Calculated properties

r²SCAN+rVV10 run on bare tungsten(110), MoOF4 adsorbed on a full inhibitor layer of aniline (bound by aniline → C6H6N* + ½ H2; 2.0 per nm²), less one molecule per cell,, 1.48 nm² cell finished: shortest Mo–W distance between the molecule and the surface (Mo in the molecule, W in the surface) = 2.53 Å, shortest O–W distance between the molecule and the surface (O in the molecule, W in the surface) = 2.02 Å, z(Mo, precursor) − z(top heavy atom, undisturbed layer) = -0.3 Å, Q_Bader(adsorbate) = -2.29 e